rev-vdW-DF2 predicts that the CH2C(O)CHCHCHC/Rh(211) adsorption system has a nearest surface Rh distance from adsorbate C of 2.09 Å, a nearest surface Rh distance from adsorbate O of 2.03 Å, a maximum C-C bond length within the adsorbate of 1.49 Å and an adsorbate C–O bond length of 1.32 Å.